Simulation summary

When an O atom (bonded to 1 In and 2 Zn; 3.70 Å from the defect) at an O vacancy (charge 0; the missing O was bonded to 1 In and 3 Zn; nearest metals Zn at 1.8 Å, In at 1.9 Å, Zn at 2.3 Å and Zn at 2.7 Å) in low-density a-InGaZnO<sub>4</sub> (ρ = 5.24 g/cm³) is calculated with LAK on r2SCAN geometries (remark: such values missed their lab check; a learned potential made the glass; the sign means little, as η is near 1), the ¹⁷O NMR quadrupolar coupling parameter C_Q is 4.04 MHz.